DFT results

SiC (P63mc), substitutional Sn on the Si site at the C core of the basal 90° Shockley partial dislocation, 4H polytype, Burgers vector 1/3⟨1-100⟩, line along ⟨11-20⟩, glide plane (0001), core structure: glide set, with the single-period reconstruction, one defect per 12.3 Å of line
functional: dielectric-dependent r²SCAN hybrid on r²SCAN geometries
remark: the same calculation in r2SCAN missed its lab check in Si; the clean core has a lower form, which was corrected for
dislocation binding energy of the defect with charge 0, positive if attractive: 0.92 eV